TaCr4Al3 (space group P4/mmm) by r²SCAN -> transverse speed of sound in a polycrystal 3.857 km/s, elastic Debye temperature 522.0 K
rhombohedral K4HgP2 (space group R-3m, #166), (11-20) plane strained biaxially by -0.5% by PBEsol -> energy relative to the unstrained cell 0.250 meV/atom, mean in-plane stress, positive in tension -0.208 GPa
triclinic C3H6N8O6 (space group P-1, #2), at a pressure of 1 GPa by r2SCAN+D3(BJ) -> computed smallest direct gap 2.034 eV
tetragonal GdSc2ZnN (space group P4/mmm, #123) by LDA (VWN) -> density of states within about 0.2 eV of the Fermi level 0.823 states/eV per atom, spin polarisation near the Fermi level -21.81 %, largest spin moment on one atom 6.994 μB
orthorhombic ZrTaMo4 (space group Cmmm, #65) by EAM (force field) -> shear modulus (Hill average) 91.27 GPa, Young's modulus (Hill average) 241.6 GPa, Poisson's ratio (Hill average) 0.324, longitudinal speed of sound in a polycrystal 5.687 km/s, transverse speed of sound in a polycrystal 2.903 km/s, elastic Debye temperature 378.4 K
rhombohedral Cu2SnGeS6 (space group R3, #146) by PET-OMat-S (machine-learned potential) (remark: doubtful: it includes the strain energy of another functional's geometry) -> energy of formation -0.12 eV/atom
Nb2MoO6 (space group P-31m), P-31m order with 33% unlike pairs by PBEsol -> volume 11.2 Å³/atom
hexagonal PtCu15 (space group P-6m2, #187) by PET-OMAD-S (machine-learned potential) -> volume 11.6 Å³/atom